Compound & Symmetry & Case & Method & a_iso(¹⁴N) [MHz] & ¹⁴N anisotropic hyperfine constant b (A∥ = a + 2b) [MHz] & ¹⁴N nuclear quadrupole coupling constant [MHz] & Voronoi spin population of the atom [electrons] \\
\hline
w-AlN & - & Mg–Y complex (Mg_Al–Y_Al), charge 0, spin 1/2, about Cs symmetry, nucleus: N with 4 Al at 1.85 to 1.91 Å, 2.8 Å from the atom with the most spin, mean of 2 alike & DD-PBE0 on HSE06 geometries & 2.35 & 2.65 & 0.12 & 0.045 \\
BN & F4̄3m & O–vacancy complex (O_N–V_B), charge -1, spin 1/2, about Cs symmetry, nucleus: N with 3 B at 1.47 to 1.49 Å, 2.74 Å from the atom with the most spin, mean of 2 alike & DD-PBE0 on HSE06 geometries & 11.9 & 5.40 & -2.50 & 0.096 \\
wurtzite GaN & P63mc & Sn on Ga's site next to a vacancy of Ga, charge 0, spin 1, about Cs symmetry, nucleus: N with 3 Ga at 1.87 to 1.88 Å, 3.51 Å from the atom with the most spin & PBEsol on HSE06 geometries & 6.41 & 3.93 & -0.97 & 0.176 \\